Computed values

compound	space group	case	method	remark	result
ordered Cu₂Sb₀.₅As₀.₅	P4mm	Ge substitutional on As (Ge_As), 1 in 4	DFT-PBE	-	DOS near EF (about ±0.4 eV) 0.316 states/eV per atom
MnFe2Al	R-3m	neutral Fe vacancy, 32-atom cell	DFT (LDA)	doubtful: the moment doesn't fit the electron count, so bands are partly filled on this k-mesh	total spin moment per cell 0.923 Bohr magnetons; maximum spin magnetic moment on a single atom 1.874 Bohr magnetons
TiNiSi₂	-	thin (100)-oriented layer, about 8 Å thick (on the ordered crystal's own axes), with Hf for the outermost Ti	rSCAN	-	computed band-gap energy 0.0 eV
W2Mo	C2/m	(110) surface, 9.0 Å film	DFT-PBEsol	doubtful: it includes the strain energy of another functional's geometry	specific surface energy 3.9 J/m^2